Computed values

## HfO8Si2Zr (I-4m2), -1.5% biaxial strain in the (110) plane
DFT-PBEsol results
direction-averaged hole mass m_h (harmonic mean): 2.181 m0
E_strained − E_unstrained: 5.316 meV atom⁻¹
avg. in-plane stress (+ = tension): -5.153 GPa

## BaSn3O4 (Cm), at 2 GPa
r2SCAN+rVV10 results
direction-averaged hole mass m_h (harmonic mean): 1.328 m0

## SnSi11 (Cm)
DFT (LDA) results
remark: doubtful: the gap is so narrow that the bands may be inverted
direction-averaged hole mass m_h (harmonic mean): 0.211 m0

## PbSSeSn (Amm2), -0.8% uniaxial strain along [100]
vdW-DF-C09 results
direction-averaged hole mass m_h (harmonic mean): 0.122 m0
E_strained − E_unstrained: 0.277 meV atom⁻¹
axial stress under uniaxial loading (tensile positive): -0.426 GPa

## Ba2TiSnO6 (P4/mmm), -1% biaxial strain in the (001) plane
DFT-PBE results
remark: doubtful
direction-averaged hole mass m_h (harmonic mean): 1.323 m0

## Pt3ZnO6 (Cmmm), +0.5% uniaxial strain along [100]
DFT-PBEsol results
remark: doubtful
direction-averaged hole mass m_h (harmonic mean): 0.831 m0

## nickel oxide (NiO) (R-3m), +3% biaxial strain in the (11-20) plane, other dimensions held
DFT-PBEsol results
remark: doubtful
direction-averaged hole mass m_h (harmonic mean): 0.986 m0
experiment: unstrained NiO (rocksalt, Fm-3m): hole mass 6 m_e

## ScSeTeTl (R3m)
DFT-PBE results
direction-averaged hole mass m_h (harmonic mean): 0.225 m0